Computed values

Formula  Case  Method  Remark  Result
the aqueous oxidation of the Si-Si bond of SiH3-SiH3 (a cluster model of silicon) by H2O2 with HCl  3 further explicit waters, etchant at 1 mol/L, its parts already together, one-step oxidation  LC-ωPBE-D3(BJ)/SMD//B3LYP-D4  this method missed its lab check; the change with temperature is unreliable  log10 of the Eyring rate per bond in s⁻¹ (80 °C, 1 mol/L of preassociated etchant) -12.7
the aqueous cleavage of the Si-O bond of Si(OH)3-OSi(OH)3 (a cluster model of SiO2) by H3PO4  3 further explicit waters, etchant at 1 mol/L, associative path  LC-ωPBE-D3(BJ)/SMD//B3LYP-D4  this method missed its lab check; the change with temperature is unreliable  log10 of the Eyring rate per bond in s⁻¹ (80 °C, 1 mol/L of etchant) 0.1; log10 of the Eyring rate per bond in s⁻¹ (160 °C, 1 mol/L of etchant) 0.3